Q: What does RPBE give for P at the [1-210](20-21) STGB in hcp Ru (tilt axis [1-210], boundary plane (20-21)) (one solute atom per 0.72 nm²) (remark: only its sign in r2SCAN was checked against measurements)?
A: The ΔW_sep per solute atom (Rice-Wang), solute at the most stable site of either fracture surface, negative for embrittlement is -1.71 eV.

Task: estimate the transition-state theory on r²SCAN+rVV10 result for the reaction AlCl3(g) → AlCl2* + Cl* (dissociative adsorption) at the two atoms of one dimer (bare Si and bare Si) on (001)-oriented Si with an otherwise Cl-saturated 2×1 surface reconstruction (2.36 nm² cell) (remark: this method missed its lab check on barriers).
Answer: log10(k/s⁻¹) from the adsorbed state at 400 °C 11.7, log10(k/s⁻¹) from the adsorbed state at 600 °C 11.9, log10(k/s⁻¹) from the adsorbed state at 800 °C 12.0 and log10(k/s⁻¹) from the adsorbed state at 1000 °C 12.1

Task: estimate the HSE06-D3(BJ)//r²SCAN+rVV10 result for the reaction O-H* + Mo(NtBu)2(NMe2)2 → O-Mo(NtBu)2(NMe2)* + HNMe2 (Mo(NtBu)2(NMe2)2 = bis(tert-butylimido)bis(dimethylamido)molybdenum) at a full inhibitor layer of acetylacetone (enol) (bound by Hacac + OH* → C5H7O2* + H2O; 3.6 per nm²) on amorphous Al2O3 with 7.2 OH per nm² (1.11 nm² cell) (remark: not checked against measurements; a surface atom is drawn up, over an unknown barrier; an unconfirmed saddle; crowded by its periodic images; one patch of a glass that a learned potential made; the slab has a lower form).
Answer: surface reaction barrier starting from the adsorbed state 1.91 eV

Q: What does HSE06-D3(BJ)//r²SCAN+rVV10 give for 1,2-ethanedithiol adsorbed on amorphous HfO2 surface bearing 6.7 OH groups per nm² (1.19 nm² cell) (remark: not checked against measurements; one patch of a glass that a learned potential made)?
A: The molecular E_ads, negative for exothermic adsorption is -1.38 eV.

Task: estimate the DFT-HSE06 result for a vacant P site (VP) in zinc-blende InP (charge +2, spin 1/2, about C3v symmetry) (remark: this charge is never the stable one).
Answer: sum of In atomic spin populations 0.73 electrons and sum of P atomic spin populations 0.27 electrons

Task: estimate the transition-state theory on rev-vdW-DF2//r²SCAN+rVV10 result for the etch step (*Ge)2(*GeCl)GeCl + HCl(g) → (*Ge)(*GeCl)GeCl2 + *GeH (HCl breaking the Ge-Ge back bond) on Ge(100)-(2×1), with one Cl on each dimer atom (1.28 nm² cell) (remark: r2SCAN+rVV10 missed its lab check on barriers).
Answer: log10 of the rate per vacant site in s⁻¹ for barrier crossing from the gas phase, 1 Torr and 25 °C -19.0, log10 of the rate per vacant site in s⁻¹ for barrier crossing from the gas phase, 1 Torr and 250 °C -9.7, log10 of the rate per vacant site in s⁻¹ for barrier crossing from the gas phase, 1 Torr and 600 °C -4.6 and log10(k/s⁻¹) from the adsorbed state at 25 °C -12.5

Q: What does DFT-r2SCAN give for the asymmetric 27.8° grain boundary (2 -8 7)/(-10 4 1) (Σ13) in fcc Rh?
A: The V_xs/A is 0.25 Å and the nearest-neighbor Rh-Rh distance (shortest) is 2.42 Å.

Q: What does DFT-r2SCAN give for interstitial hydrogen in amorphous gallium zinc oxide (Ga:Zn = 1:2) (156-atom sample no. 5, Fermi level at the conduction band minimum, against ½H2) (remark: a learned potential made the glass; not checked against measurements)?
A: The E_f at the most stable site (q = +1) is -0.83 eV and the minimum E_form over sites (q = -1, non-hydride structures omitted at q = -1) is -0.10 eV.

Task: estimate the DFT-r2SCAN result for migration of the C interstitial in rutile SnO2 (path: the lowest for long-range travel along one line, charge +4) (remark: a rival form or path lies close; not checked against measurements).
Answer: diffusion barrier at -1.5% volume change under isotropic (hydrostatic) strain 0.808 eV, diffusion barrier at +1.5% volume change under isotropic (hydrostatic) strain 0.888 eV, diffusion barrier at -2% equibiaxial strain in the (001) plane 0.487 eV, diffusion barrier at +2% equibiaxial strain in the (001) plane 1.215 eV, migration energy at -1% strain under uniaxial stress along [100], most favorable orientation 0.880 eV and migration energy at +1% strain under uniaxial stress along [100], most favorable orientation 0.947 eV

Task: estimate the rev-vdW-DF2//r²SCAN+rVV10 result for SiMe2(NMe2)2 adsorbed on amorphous SiO2 with 4.1 OH per nm² (coverage 0.69 per nm², intact) (remark: the same calculation in r2SCAN+rVV10 missed its lab check; one small patch, and a learned potential made the glass; the surface is metastable, as it has a lower form).
Answer: adsorption energy E_ads (negative = exothermic) -1.23 eV

Q: What does transition-state theory on ωB97M(2)//PBE0-D3(BJ) give for the gas-phase reaction Rh(MeCp)(chd) + NH3 → Rh(NH2)(chd) + MeCpH (chd: 1,3-cyclohexadiene) (remark: not checked against measurements; the saddle lies below the separated products; the barrier from the reactants' complex may be much higher)?
A: The log10 of the pseudo-first-order rate constant in s⁻¹ at 100 Pa of co-reactant and 200 °C is -17.4, the log10 of the pseudo-first-order rate constant in s⁻¹ at 100 Pa of co-reactant and 300 °C is -14.0 and the log10 of the pseudo-first-order rate constant in s⁻¹ at 100 Pa of co-reactant and 400 °C is -11.5.

Q: What does rev-vdW-DF2 give for Si-terminated hexagonal MoSi2(10-11) with adsorbed NH?
A: The shortest N-Si distance (adsorbate N, surface Si) is 1.83 Å, the shortest N-Mo distance (adsorbate N, surface Mo) is 2.25 Å and the d_N–H of the adsorbed species is 1.02 Å.

Q: What does r²SCAN ΔSCF on HSE06 geometries give for a C atom (bonded to 3 Si at 1.88 Å; 0.0 Å from the defect's centre; 0.4 Å into the amorphous SiO2 from the interface at the Si face (0001) of 4H-SiC) at a C dangling bond (backed by three Si, a C adatom on the hollow site) (charge -1; 0.4 Å into the amorphous SiO2 from the interface at the Si face (0001) of 4H-SiC) in a stack of SiO2 on the polar faces of 4H-SiC (model 4) (remark: atoms' shifts narrowly missed their lab check; one small model of the interface)?
A: The defect-induced shift in the C 1s binding energy of the same atom is -1.94 eV.

Task: estimate the r²SCAN with a full core hole result for an O atom (neighbours Ga at 1.85 Å (which has 4 O), In at 2.14 Å (4 O), Zn at 2.14 Å (4 O), Zn at 2.16 Å (5 O); 2.4 Å from the defect) at an O vacancy (charge +2; the missing O was bonded to 1 In, 1 Ga and 2 Zn; nearest metals In at 2.4 Å, Zn at 2.5 Å, Zn at 2.8 Å, Ga at 3.0 Å and Ga at 3.3 Å) in amorphous oxide with a metal composition of In:Ga:Zn = 1:3:2 (remark: such values missed their lab check; a learned potential made the glass).
Answer: O K-edge XAS onset shift vs. the same atom in the defect-free structure 0.07 eV and O K-edge absorption centroid shift relative to the same atom without the defect -0.09 eV

Task: estimate the HSE06 on r²SCAN geometries result for an In atom (bonded to 5 O; 2.60 Å from the defect) at interstitial H (charge -1; as a hydroxyl; nearest metals Zn at 2.5 Å, Zn at 2.6 Å, In at 2.6 Å, In at 2.6 Å and In at 2.8 Å) in In-Zn-O in the amorphous phase (In:Zn at. ratio 2:1) (remark: such values missed their lab check, which had only other elements; a learned potential made the glass; it may ionize in a larger cell; metals trap two of the electrons, and in HSE06 such forms are almost never as stable as charge +1; includes a lasting rearrangement of the glass).
Answer: ¹¹⁵In nuclear quadrupole coupling constant (C_Q) 112 MHz

Task: estimate the r²SCAN + harmonic transition-state theory result for a regular Al-O bond near the interface of Al2O3 on Al0.25Ga0.75N(0001) (1.6 Å into the amorphous Al2O3 from interface 1, the Ga face, (0001), of Al0.25Ga0.75N against Al2O3, total charge 0, reaction: among the atoms of Al-O + HF, a step that breaks O-Al, Al-F, O-H and Al-F and forms O-H, O-Al, Al-F and Al-F) (remark: one path at one site in one model; a more direct path may be much lower; only H's modes are counted, with one too many at the saddle; no tunnelling; not checked against measurements).
Answer: forward H/D kinetic isotope effect at 125 °C 1.7, forward H/D kinetic isotope effect at 400 °C 1.4, KIE (k_H/k_D) of the reverse reaction at 125 °C 1.6 and KIE (k_H/k_D) of the reverse reaction at 400 °C 1.3

Q: What does DFT-r2SCAN give for an O atom (bonded to 1 In and 3 Ga; 3.96 Å from the defect) at interstitial H (charge -1; as H on metal; nearest metals In at 1.9 Å, In at 1.9 Å, Ga at 2.5 Å, Ga at 2.6 Å and In at 3.2 Å) in amorphous In-Ga oxide (In:Ga = 2:1) (remark: such values missed their lab check; a learned potential made the glass; usually not the lowest form at this charge; includes a lasting rearrangement of the glass)?
A: The ¹⁷O QCC (C_Q) is 1.43 MHz and the EFG asymmetry parameter η is 0.26.

Q: What does rev-vdW-DF2 give for the reaction AlH3(N(CH3)3)* → AlH3* + N(CH3)3* on Cu(111) (remark: this method missed its lab check; it probably has a faster way to split)?
A: The energy barrier for the surface reaction from the adsorbed initial state is 0.74 eV and the transition-state energy referenced to the vapor-phase reactant is -0.81 eV.

Q: What does DFT-HSE06 give for vacant O site in a stack of (010)-oriented monoclinic HfO2 between TiN(001) contacts with 3.7×10¹⁴ more O atoms per cm² (9.6 Å from the electrode's outer plane at interface 1, in the monoclinic HfO2, at a site bonded to 4 Hf, 9.4×10¹³ per cm²) (remark: one site in one model)?
A: The defect charge q for the Fermi level at that of the electrode is 0.00 e, the electron transfer to the electrode from the defect (QTAIM/Bader), number of electrons is 0.00 and the shortest Hf···Hf distance across the vacancy site is 3.38 Å.

Task: estimate the scalar-relativistic r²SCAN result for a free pair of neutral beryllium and iridium atoms (lowest electronic state found, the interaction energy over the bare nuclei's repulsion) (remark: not checked against measurements; lacks spin-orbit coupling, which matters here).
Answer: Coulomb screening factor for atoms 1.3 Å apart 0.00172, Coulomb screening factor for atoms 1.4 Å apart 0.000640, Coulomb screening factor for atoms 1.5 Å apart -0.000130 and Coulomb screening factor for atoms 1.6 Å apart -0.000665

Task: estimate the HISS result for interstitial H in loosely packed, low-density amorphous InGaZnO4 (4.75 g/cm³) (Fermi level at the conduction band minimum, against ½H2) (remark: a learned potential made the glass; not checked against measurements; some of its traps are shallow in r2SCAN, and may ionise in a larger cell).
Answer: σ of the defect formation energy E^f over all sampled sites for q = -1 0.39 eV

Task: estimate the ωB97M-V/C-PCM//B3LYP-D4 result for the aqueous oxidation of the Si-Si bond of Si(OH)3-SiH3 (a cluster model of silicon) by H2O2 with F⁻ (3 further explicit waters, etchant at 1 mol/L, its parts already together, multistep oxidation) (remark: this method missed its lab check).
Answer: free energy of the pre-reaction complex with respect to the isolated reactants at 25 °C -0.5 kJ mol⁻¹, Gibbs activation energy ΔG‡ of TS1 measured from the separate reactants (2 H transfers with formation of the Si-O bond, 25 °C) 62.2 kJ mol⁻¹, free energy ΔG of the reaction intermediate referenced to infinitely separated reactants (adduct, 25 °C) 47.6 kJ mol⁻¹, free energy of the second transition state (Si–O bond forming, Si–Si and O–O bonds breaking, hydrogen transfer) with respect to the isolated reactants at 25 °C 70.4 kJ mol⁻¹ and relative Gibbs energy of the post-reaction complex (25 °C, separated reactants as zero) -552.4 kJ mol⁻¹

Q: What does ωB97M-V/SMD//B3LYP-D4 give for hydrolytic cleavage of the Si–O bond in a SiF3-OGe(OH)3 cluster representing the oxide of SiGe in water (3 further explicit waters, in pure water, associative path) (remark: this method missed its lab check)?
A: The free energy of the pre-reaction complex with respect to the isolated reactants at 25 °C is 8.8 kJ mol⁻¹, the G(TS1) − G(separated reactants) for Si–O formation at 25 °C is 20.5 kJ mol⁻¹, the free-energy difference at 25 °C (first intermediate, an adduct, minus separated reactants) is 10.0 kJ mol⁻¹, the ΔG of TS2 vs. separated reactants (H transfer, 25 °C) is 18.2 kJ mol⁻¹, the Gibbs energy ΔG of the 2nd intermediate (addition complex) relative to the infinitely separated reactants at 25 °C is 3.7 kJ mol⁻¹ and the free energy of the H-transfer transition state TS3 relative to the isolated reactants at 25 °C is 19.1 kJ mol⁻¹.

Task: estimate the ωB97M-V//ωB97X-D3(BJ) result for the breakup of the free AlCl(NH2)2⁻ ion into separated AlCl(NH2) and NH2⁻ fragments (remark: not checked against measurements; the ion is at best metastable).
Answer: dissociation energy at 0 K 3.87 eV

Task: estimate the RPBE on rescaled r²SCAN geometries result for F in an interstitial position (F_i) in Mo3Al (Pm-3n) (most stable site, F taken from F2 gas) (remark: not checked against measurements).
Answer: solution energy E_sol excluding zero-point energy 1.60 eV and dissolution energy with r2SCAN zero-point correction 1.66 eV

Q: What does rev-vdW-DF2//r²SCAN+rVV10 give for the reaction [C4H9S]* + InMe3 → Me* + [C4H9S]InMe2 (InMe3 = trimethylindium) at a full inhibitor layer of butanethiol (bound by BuSH → C4H9S* + ½ H2; 5.9 per nm²) on clean Mo(110) surface (1.54 nm² cell) (remark: not checked against measurements; from a constrained structure, not a true saddle; the top may be a constrained point on the way into the layer)?
A: The energy of the transition state with respect to the separated reactants is 2.72 eV.

Task: estimate the ωB97M-V/C-PCM//B3LYP-D4 result for the oxidative reaction of CH3C(O)OOH with the Si–Si linkage of the silicon model cluster SiF3–SiH3 in aqueous medium (3 further explicit waters, etchant at 1 mol/L, multistep oxidation) (remark: this method missed its lab check).
Answer: activation free energy at 25 °C (largest rise from the reactants or any earlier minimum) 63.3 kJ mol⁻¹ and log10 of the Eyring rate constant per bond (s⁻¹) at 25 °C and 1 M etchant 1.7

Q: What does harmonic transition-state theory on r²SCAN+rVV10//rev-vdW-DF2 give for the AlH(CH3)2* + RuF5* → AlH(CH3)2F* + RuF4* step on the (100) surface of RuAl with Al termination (remark: the same calculation in rev-vdW-DF2 missed its lab check on barriers)?
A: The log10 of the forward rate constant in s⁻¹ at 200 °C, per site at unit coverages is 7.4, the log10 of the forward rate constant in s⁻¹ at 300 °C, per site at unit coverages is 8.5, the log10 of the forward rate constant in s⁻¹ at 400 °C, per site at unit coverages is 9.3 and the log10 k_b (s⁻¹ per site, unit coverages) at 300 °C is -10.9.

Task: estimate the scalar-relativistic r²SCAN result for a free pair of neutral silver and tungsten atoms (lowest electronic state found, relative to the separate atoms) (remark: not checked against measurements; lacks spin-orbit coupling, which matters here).
Answer: two-body interaction energy at 1.8 Å separation 6.088 eV, two-body interaction energy at 2 Å separation 1.488 eV, two-body interaction energy at 2.2 Å separation -0.514 eV and two-body interaction energy at 2.4 Å separation -1.300 eV

Task: estimate the rev-vdW-DF2 result for CCN(ads) → C2(ads) + N(ads) on Al-terminated Al3Ti(110) (remark: not checked against measurements).
Answer: energy change of the surface reaction, each species adsorbed on its own 0.16 eV

Task: estimate the r²SCAN on r²SCAN+rVV10 geometries result for a B atom (in B2H5; bonded to 3 H and B, and to Ni and Al of the surface) of reacted B2H6 (split into B2H5 (on Al and Ni) and H (on Ni)) on clean (110) surface of NiAl (coverage 1.08 per nm²) (remark: other products may be lower).
Answer: ground-state Bader charge of B 1.13 e, q_Bader(B) with the core hole (hole charge included) -0.62 e and change in adsorbate Bader electron population from the ground state to the core-hole state (overestimates electron transfer) 0.89

Q: What does r²SCAN+rVV10 give for wurtzite GaN alloyed with In at 16.7% of the cation sites ((0001) film at +1% biaxial strain, one quasi-random Ga40In8N48 cell)?
A: The crystallographic density is 6.260 g cm⁻³, the effective IR-active phonon frequency for E ⊥ c is 522 cm^-1 and the effective polar optical phonon frequency parallel to the c axis is 502 cm^-1.